{"formula": "monoclinic MoNb₂Ta", "sg": "C2/m", "case": "on the lattice of Nb2WMo", "xc": "r2SCAN", "mean nearest-neighbor separation [angstrom]": 2.784, "mean distance between the tantalum site and the 8 closest atoms [angstrom]": 2.789}
{"formula": "La3YS6", "sg": "P3m1", "case": "-1.5% biaxial strain in the (11-20) plane, other dimensions held", "xc": "r2SCAN", "mean nearest-neighbor separation [angstrom]": 2.808, "minimum first-shell distance around S [angstrom]": 2.699, "longest S–X distance (X = first-shell neighbor) [angstrom]": 3.674}
{"formula": "TiW2O8", "sg": "C2/m", "case": "on the lattice of ZrW2O8", "xc": "rVV10", "mean nearest-neighbor separation [angstrom]": 1.816, "mean distance between the titanium site and the 6 closest atoms [angstrom]": 2.000}
{"formula": "tetragonal ordered K₁.₅Na₀.₅Se", "sg": "P-4m2", "case": "on the lattice of K3NaTe2", "xc": "HSE06", "mean nearest-neighbor separation [angstrom]": 3.448, "mean distance between the selenium site and the 8 closest atoms [angstrom]": 3.464}
{"formula": "monoclinic AlB₂Ga₂P₅", "sg": "Cm", "case": "on the lattice of Ga2AlB2As5", "xc": "r2SCAN", "mean nearest-neighbor separation [angstrom]": 2.188, "mean distance between the P site and its first-shell neighbors [angstrom]": 2.266}
{"formula": "TiRh4", "sg": "I4/mmm", "case": "on the lattice of CrRh4", "xc": "r2SCAN", "mean nearest-neighbor separation [angstrom]": 2.631, "mean distance between the titanium site and the 12 closest atoms [angstrom]": 2.647}
{"formula": "monoclinic C₃Ti₄", "sg": "C2/m", "case": "on the lattice of V4C3", "xc": "r2SCAN", "mean nearest-neighbor separation [angstrom]": 2.013, "mean distance between the Ti site and its first-shell neighbors [angstrom]": 2.050}
{"formula": "NaLi2SbBr6", "sg": "R-3", "case": "on the lattice of NaLi2AsBr6", "xc": "r2SCAN", "mean nearest-neighbor separation [angstrom]": 2.698, "mean distance between the antimony site and the 6 closest atoms [angstrom]": 2.799}
{"formula": "rhombohedral As₂Cs₂K₂Zn", "sg": "R-3m", "case": "on the lattice of Cs2K2ZnSb2", "xc": "HSE06", "mean nearest-neighbor separation [angstrom]": 3.112, "mean distance between the As site and its first-shell neighbors [angstrom]": 2.357}
{"formula": "cubic ordered Hf₀.₅Zr₀.₅Mo₂", "sg": "F-43m", "case": "on the lattice of HfZrCo4", "xc": "r2SCAN", "mean nearest-neighbor separation [angstrom]": 2.549, "mean distance between the molybdenum site and the 6 closest atoms [angstrom]": 2.411}
{"formula": "hexagonal InRbS₄Y₂", "sg": "P-6m2", "case": "+2% biaxial strain in the (11-20) plane, other dimensions held", "xc": "r2SCAN", "mean nearest-neighbor separation [angstrom]": 2.912, "minimum first-shell distance around Y [angstrom]": 2.774, "longest Y–X distance (X = first-shell neighbor) [angstrom]": 2.795}
{"formula": "monoclinic AgBrI₂Sr", "sg": "C2", "case": "on the lattice of BaAgI2Br", "xc": "r2SCAN", "mean nearest-neighbor separation [angstrom]": 2.885, "mean distance between the strontium site and the 8 closest atoms [angstrom]": 3.551}